First-principles data

BaPtIn<sub>4</sub> (space group No. 51); r²SCAN; V<sub>zz</sub>(Ba): -5.87 ×10²¹ V/m²; Ba-site field-gradient asymmetry parameter: 0.60; magnitude of the Ba quadrupole coupling constant: 33.5 MHz; highest Ba NQR frequency: 17.7 MHz
Ra<sub>2</sub>YO<sub>3</sub>Cl (space group No. 129); r²SCAN; V<sub>zz</sub>(Y): 11.6 ×10²¹ V/m²; Y-site field-gradient asymmetry parameter: 0.00; V<sub>zz</sub>(Cl): 1.16 ×10²¹ V/m²; Cl-site field-gradient asymmetry parameter: 0.00; magnitude of the Cl quadrupole coupling constant: 2.29 MHz; highest Cl NQR frequency: 1.14 MHz
Ti2InS (space group R3m); r²SCAN; V<sub>zz</sub>(In): -19.7 ×10²¹ V/m²; In-site field-gradient asymmetry parameter: 0.00; magnitude of the In quadrupole coupling constant: 368 MHz; highest In NQR frequency: 61.3 MHz; V<sub>zz</sub>(S): 0.29 ×10²¹ V/m²; S-site field-gradient asymmetry parameter: 0.00
LaRhAs (space group I41md); r²SCAN; V<sub>zz</sub>(As): -1.78 ×10²¹ V/m²; As-site field-gradient asymmetry parameter: 0.56; magnitude of the As quadrupole coupling constant: 13.4 MHz; highest As NQR frequency: 7.05 MHz
MgSc<sub>2</sub>S<sub>3</sub> (space group No. 164); r²SCAN; V<sub>zz</sub>(Mg): 0.03 ×10²¹ V/m²; V<sub>zz</sub>(Sc): 0.02 ×10²¹ V/m²
NaGeTaO<sub>5</sub> (space group No. 15); r²SCAN; V<sub>zz</sub>(Na): 1.28 ×10²¹ V/m²; Na-site field-gradient asymmetry parameter: 0.50; magnitude of the Na quadrupole coupling constant: 3.23 MHz; highest Na NQR frequency: 1.68 MHz; V<sub>zz</sub>(Ge): -1.91 ×10²¹ V/m²; Ge-site field-gradient asymmetry parameter: 0.77
NaGaCl<sub>4</sub> (space group No. 19); r2SCAN+rVV10; V<sub>zz</sub>(Na): -0.47 ×10²¹ V/m²; Na-site field-gradient asymmetry parameter: 0.14; magnitude of the Na quadrupole coupling constant: 1.17 MHz; highest Na NQR frequency: 0.587 MHz; V<sub>zz</sub>(Ga): 1.25 ×10²¹ V/m²; Ga-site field-gradient asymmetry parameter: 0.49
SrAg<sub>3</sub>Bi<sub>2</sub> (space group No. 12); r2SCAN+rVV10; V<sub>zz</sub>(Sr): 0.92 ×10²¹ V/m²; Sr-site field-gradient asymmetry parameter: 0.47; magnitude of the Sr quadrupole coupling constant: 6.78 MHz; highest Sr NQR frequency: 1.11 MHz